Calculated properties

Calculations on Hf2VN3 in P-3m1 (on the lattice of Hf2ZrN3) with PBEsol yield a mean density of states in a window of roughly ±0.2 eV centred on EF of 0.530 states/eV per atom, a direction-averaged ωp of 5.454 eV, an in-plane Drude plasma frequency of 5.565 eV, an intraband plasma frequency ωp (E ∥ c) of 5.224 eV, a ρ × λ (directional average) of 8.837 10⁻¹⁶ Ω m² and a product of resistivity and electron mean free path in the ab plane of 7.957 10⁻¹⁶ Ω m².

With WC, we obtain for alpha-Ti in P63/mmc a mean density of states in a window of roughly ±0.2 eV centred on EF of 1.071 states/eV per atom and a Fermi-surface average of vF of 2.738 10⁵ m/s.

With LAK, we obtain for VWCP in #160 a mean density of states in a window of roughly ±0.2 eV centred on EF of 0.487 states/eV per atom and a Fermi-surface average of vF of 3.665 10⁵ m/s.

Calculations on Pt in #225 (+1.5% (001) biaxial strain) with r2SCAN yield a mean density of states in a window of roughly ±0.2 eV centred on EF of 1.737 states/eV per atom, a Fermi-surface average of vF of 4.265 10⁵ m/s, a direction-averaged ωp of 8.813 eV, an in-plane Drude plasma frequency of 8.799 eV, an intraband plasma frequency ωp (E ∥ c) of 8.841 eV and a ρ × λ (directional average) of 3.691 10⁻¹⁶ Ω m². In the lab, unstrained Pt (Fm-3m) shows a plasma energy of 5.1 eV and a plasma energy of 6.6 eV (300 K, infrared Drude fit).

With optB88-vdW, we obtain for SrCd2Si2 in I4/mmm (on the lattice of SrCd2Ge2) a mean density of states in a window of roughly ±0.2 eV centred on EF of 0.416 states/eV per atom.

Calculations on TiP2 in #191 with PBEsol yield a mean density of states in a window of roughly ±0.2 eV centred on EF of 0.785 states/eV per atom and a Fermi-surface average of vF of 5.136 10⁵ m/s.

With PBE, we obtain for A15 Nb3Ga a mean density of states in a window of roughly ±0.2 eV centred on EF of 1.540 states/eV per atom.

Calculations on B2 RuTi in #221 with PBE yield a mean density of states in a window of roughly ±0.2 eV centred on EF of 0.256 states/eV per atom, a Fermi-surface average of vF of 7.064 10⁵ m/s, a Hill shear modulus of 108.6 GPa, a Young's modulus (Voigt–Reuss–Hill average) of 278.8 GPa, a C11 of 416.3 GPa and a C12 of 114.1 GPa.